{"compound": "Cd2SSe", "space_group": "No. 8", "system": "56% unlike-species pairs, Cm ordering", "method": "DFT (PBE)", "ΔE relative to the Cm ordered structure (44% unlike pairs) [meV per atom]": -1.695}